formula  space group  case  functional  result  measured
Cu4LiAs  Cmcm, #63  -  r2SCAN+rVV10  energy above competing phases 30 meV/atom; states at Fermi level 0.34 per eV per atom  -
Pb2Bi2O5  C2/m  -  r2SCAN+rVV10  energy of formation -1.27 eV per atom  -
WSnK2O6  Fm-3m, #225  temperature: 300, grain: 20  Boltzmann equation in PET-MAD, on a structure that the potential relaxed and DFT didn't  mean lattice thermal conductivity at 300 K by the Boltzmann equation in a learned potential 16.10 W/(m K); lattice thermal conductivity in its best direction at 300 K by the Boltzmann equation in a learned potential 16.10 W/(m K); lattice thermal conductivity in its worst direction at 300 K by the Boltzmann equation in a learned potential 16.1 W/(m K); ratio of the best direction's lattice thermal conductivity to the worst's at 300 K by the Boltzmann equation in a learned potential 1.00; mean lattice thermal conductivity with one isotope of each element at 300 K by the Boltzmann equation in a learned potential 16.41 W/(m K); mean width of the phonons, as a share of their frequency, at 300 K by the Boltzmann equation in a learned potential 0.9 %  -
Be2AuTa2  Immm, #71  -  r²SCAN  energy of formation -0.22 eV per atom  -
ErPmCl6  P-6, #174  -  PBEsol, at 300 K with vibrations  volume at 300 K with vibrations by PBEsol 23.85 Å³ per atom  -
LuNaSi  F-43m, #216  temperature: 300, grain: 50  r²SCAN  lattice thermal conductivity in its best direction at 300 K by the Boltzmann equation in r2SCAN 13.28 W/(m K); lattice thermal conductivity in its worst direction at 300 K by the Boltzmann equation in r2SCAN 13.28 W/(m K); ratio of the best direction's lattice thermal conductivity to the worst's at 300 K by the Boltzmann equation in r2SCAN 1.00; mean lattice thermal conductivity with one isotope of each element at 300 K by the Boltzmann equation in r2SCAN 13.29 W/(m K); mean width of the phonons, as a share of their frequency, at 300 K by the Boltzmann equation in r2SCAN 1.8 %; share of the lattice thermal conductivity that is tunnelling between modes at 300 K by the Boltzmann equation in r2SCAN 0.0 %  -
Cs2GeF6  Fm-3m, #225  -  HSE06  computed least direct gap 8.74 eV  -
GaSeCl  Pnnm, #58  -  rev-vdW-DF2  density 4.00 g/cm³; energy above competing phases -46 meV/atom  GaSeCl (phase not stated): density = 3.54 g/cm³
W3Cd2Cs2O12  R3, #146  -  r2SCAN, of the electrons alone, at long wavelengths  refractive index 1.562; birefringence 0.006  -
SnF3  R-3, #148  -  HSE06  computed least direct gap 4.75 eV  -
HgPbO3  R-3c, #167  -  r²SCAN  bulk modulus 134 GPa  -
ZrSrLi2F8  I-4, #82  -  r²SCAN  share of the lattice thermal conductivity that is tunnelling between modes at 300 K by the Boltzmann equation in r2SCAN 17 %; ratio of the best direction's lattice thermal conductivity to the worst's at 300 K by the Boltzmann equation in r2SCAN 1.05; lattice thermal conductivity in its worst direction at 300 K by the Boltzmann equation in r2SCAN 2.50 W/(m K); mean width of the phonons, as a share of their frequency, at 300 K by the Boltzmann equation in r2SCAN 3.1 %; lattice thermal conductivity in its best direction at 300 K by the Boltzmann equation in r2SCAN 2.63 W/(m K); free path beyond which half of the heat is carried at 300 K by the Boltzmann equation in r2SCAN 25.5 nm  -